Simulation summary

1. cubic YIr2(111) on top of orthorhombic RuB2(100): r2SCAN+rVV10 ideal work of separation (W_sep) 4.08 J/m^2, shortest distance across the interface 2.03 Å, ΔΦ (YIr2 relative to RuB2) -1.28 eV
2. Fm-3m Pt(100) on P4/mmm BaNb7O9(001): r2SCAN+rVV10 ideal work of separation (W_sep) 2.36 J/m^2, shortest distance across the interface 2.55 Å, ΔΦ (Pt relative to BaNb7O9) 2.80 eV
3. hexagonal MoP(10-11) on top of fcc Cu(111), fit 3: r2SCAN+rVV10 ideal work of separation (W_sep) 3.33 J/m^2, shortest distance across the interface 2.36 Å, ΔΦ (MoP relative to Cu) -0.666 eV
4. cubic TiC(100) on top of cubic Mg2Sn(110): r2SCAN+rVV10 (remark: this method failed a lab check: work of separation) ideal work of separation (W_sep) 1.48 J/m^2
5. rhombohedral SmSI(0001) on top of cubic BAs(111)B: r2SCAN+rVV10 ideal work of separation (W_sep) 0.173 J/m^2, shortest distance across the interface 3.75 Å
6. P63/mmc Ti2AlC(0001) on Immm LiC(112): r2SCAN+rVV10 (remark: this method failed a lab check: work of separation) ideal work of separation (W_sep) 2.62 J/m^2
7. orthorhombic PtSi(011) on top of orthorhombic PtGe(011): r2SCAN+rVV10 ideal work of separation (W_sep) 2.69 J/m^2, shortest distance across the interface 2.42 Å, ΔΦ (PtSi relative to PtGe) 0.131 eV
8. Cr(110) on a TiO2(001) (anatase type) substrate: r2SCAN+rVV10 (remark: this method failed a lab check: a work of adhesion's change between two substrates) separation work 2.20 J/m^2, work of adhesion (capped at twice the metal surface energy) 2.20 J/m^2, Young–Dupré contact angle 107 deg
9. face-centered cubic Pt(111) on top of rhombohedral perovskite PrAlO3(0001): r2SCAN+rVV10 (remark: this method failed a lab check: work of separation) ideal work of separation (W_sep) 1.16 J/m^2
10. cubic ZrC(100) on top of cubic CsPbF3(100): r2SCAN+rVV10 (remark: this method failed a lab check: work of separation) ideal work of separation (W_sep) 1.13 J/m^2
11. t-HfO2(100) on top of orthorhombic Zn2SnO4(010) [spinel (110)], fit 3: r2SCAN+rVV10 ideal work of separation (W_sep) 2.73 J/m^2, shortest distance across the interface 2.01 Å, interface dipole potential -1.33 eV
12. orthorhombic FeAl3Si2(001) on top of fcc Cu(110), fit 3: r2SCAN+rVV10 ideal work of separation (W_sep) 3.51 J/m^2, shortest distance across the interface 2.22 Å, ΔΦ (FeAl3Si2 relative to Cu) 0.151 eV
13. rhombohedral CdCN2(11-20) on top of hexagonal ZnO(11-20): r2SCAN+rVV10 ideal work of separation (W_sep) 1.01 J/m^2, shortest distance across the interface 2.07 Å, interface dipole potential -1.39 eV
14. hexagonal Mg(10-10) on top of monoclinic GeS2(001): r2SCAN+rVV10 (remark: this method failed a lab check: work of separation) ideal work of separation (W_sep) 1.13 J/m^2
15. monoclinic Al2O3(100) on top of orthorhombic RuP2(101): r2SCAN+rVV10 ideal work of separation (W_sep) 0.635 J/m^2, shortest distance across the interface 2.57 Å, interface dipole potential -0.676 eV
16. tetragonal Pr2O2Te(101) on top of trigonal AgScSe2(0001), fit 2: r2SCAN+rVV10 ideal work of separation (W_sep) 1.63 J/m^2, shortest distance across the interface 2.40 Å, interface dipole potential -1.32 eV
17. cubic HfN(100) on top of tetragonal Cs2HgO2(001): r2SCAN+rVV10 (remark: this method failed a lab check: work of separation) ideal work of separation (W_sep) 2.44 J/m^2
18. orthorhombic PtSi(101) on top of α-GaGeTe(0001): r2SCAN+rVV10 (remark: this method failed a lab check: work of separation) ideal work of separation (W_sep) 0.583 J/m^2
19. cubic SrO(100) on top of cubic KMgF3(100): r2SCAN+rVV10 ideal work of separation (W_sep) 0.620 J/m^2, shortest distance across the interface 2.20 Å, interface dipole potential -1.15 eV
20. trigonal Ge2As2Te5(0001) on top of cubic InP(111)B: r2SCAN+rVV10 ideal work of separation (W_sep) 0.450 J/m^2, shortest distance across the interface 3.06 Å, interface dipole potential -0.313 eV
21. Na(110) on a rock salt-structured NbC(001) substrate: r2SCAN+rVV10 separation work 1.01 J/m^2, work of adhesion (capped at twice the metal surface energy) 0.526 J/m^2, Young–Dupré contact angle 0 deg, interface distance d_int 2.54 Å
22. cubic RuAl(110) on top of tetragonal GeO2(100): r2SCAN+rVV10 (remark: this method failed a lab check: work of separation) ideal work of separation (W_sep) 2.53 J/m^2
23. rhombohedral Ti5Al2C3(0001) on top of body-centered cubic Nb(110), fit 3: r2SCAN+rVV10 ideal work of separation (W_sep) 4.29 J/m^2, shortest distance across the interface 2.90 Å, ΔΦ (Ti5Al2C3 relative to Nb) -0.00165 eV
24. tetragonal Ta2B(001) on top of fcc Cu(100): r2SCAN+rVV10 ideal work of separation (W_sep) 4.73 J/m^2, shortest distance across the interface 2.23 Å, ΔΦ (Ta2B relative to Cu) 0.678 eV
25. cubic Ar(111) on top of tetragonal MgF2(100), fit 2: r2SCAN+rVV10 ideal work of separation (W_sep) 0.124 J/m^2, shortest distance across the interface 3.33 Å, interface dipole potential -0.135 eV
26. cubic Ir(111) on top of rhombohedral AgScO2(01-12): r2SCAN+rVV10 (remark: this method failed a lab check: work of separation) ideal work of separation (W_sep) 1.55 J/m^2
27. Pmmn Ag3Sn(100) on F-43m BAs(111)B: r2SCAN+rVV10 (remark: this method failed a lab check: work of separation) ideal work of separation (W_sep) 1.17 J/m^2
28. cubic Y2O3(110) on top of cubic AlP(110): r2SCAN+rVV10 ideal work of separation (W_sep) 2.12 J/m^2, shortest distance across the interface 1.78 Å, interface dipole potential -2.96 eV
29. cubic CaSe(100) on top of chalcopyrite MgGeAs2(110), fit 2: r2SCAN+rVV10 ideal work of separation (W_sep) 0.558 J/m^2, shortest distance across the interface 2.59 Å, interface dipole potential -1.07 eV
30. hexagonal C(0001) on top of orthorhombic GeAsSe(001): r2SCAN+rVV10 (remark: this method failed a lab check: work of separation) ideal work of separation (W_sep) 0.206 J/m^2
31. D8m W5Si3(100) on top of tetragonal InBi(001): r2SCAN+rVV10 ideal work of separation (W_sep) 1.55 J/m^2, shortest distance across the interface 2.82 Å, ΔΦ (W5Si3 relative to InBi) 0.0303 eV
32. Im-3m K(111) on I41/amd GdVO4(100): r2SCAN+rVV10 (remark: this method failed a lab check: work of separation) ideal work of separation (W_sep) 0.818 J/m^2